DFT results

crystal  space group  theory  result
MoNb2W6Ta3  Immm, no. 71  DFT-r2SCAN  mean Nb–neighbor distance (8 nearest neighbors) 2.779 Å
TaNb3V  Cm  DFT-r2SCAN  mean Nb–neighbor distance (8 nearest neighbors) 2.820 Å; mean V–neighbor distance (8 nearest neighbors) 2.772 Å
Nb3WMo6  Amm2  DFT-r2SCAN  mean Nb–neighbor distance (8 nearest neighbors) 2.781 Å
Ta3W6NbMo2  Immm  DFT-r2SCAN  mean Nb–neighbor distance (8 nearest neighbors) 2.772 Å